HfBi2CdO6 (R3) (using the MgBi2HfO6 cell parameters) was studied in r²SCAN, where its calculated electronic band gap equals 3.39 eV.